Computed values

Crystal	Space group	Theory	Bulk modulus B_0 [GPa]	experimental value
MgZnSnO₄	Imma	rigid-ion Morse (force field)	146	-
wurtzite aluminum antimonide	-	PET-OMAD-S+D3(BJ) (machine-learned potential)	55	AlSb (F-43m): bulk modulus 56 GPa
LaSnSbO6	P312	MACE-MPA-0 (machine-learned potential)	124	-
CuCdHgAlS₄	I-4	GGA-PBEsol	74	-
Ta₃MoSi₂	Fmm2	PET-OMat-S (machine-learned potential)	217	-
ordered Al₀.₅Ga₀.₅GeSe	P2/m	PET-OMat-S+D3(BJ) (machine-learned potential)	36	-
InGa5P6	Pmm2	PET-MAD-S 1.6 (machine-learned potential)	76	-
Y2Au2Zn2Hg	C2/m	PET-MAD-S 1.6 (machine-learned potential)	87	-
LaSn	P21/m	r²SCAN	59	-
ZrSn2SSe5	Cm	rVV10	32	-
La₂FeCoO₆	R-3	GGA-PBEsol	193	-
Sr₂PdAg	P2₁/m	PET-OMat-S (machine-learned potential)	32	-
NbNi₄Al₅	P4/mmm	MACE-MPA-0 (machine-learned potential)	172	-
HgZn₂S₃	Fdd2	Stillinger-Weber (force field)	78	-
Zr₃Pt₂NiGe₃	Imm2	MACE-MPA-0 (machine-learned potential)	164	-
ordered PbSi₀.₅Ge₃.₅	Imm2	PET-OMAD-S (machine-learned potential)	53	-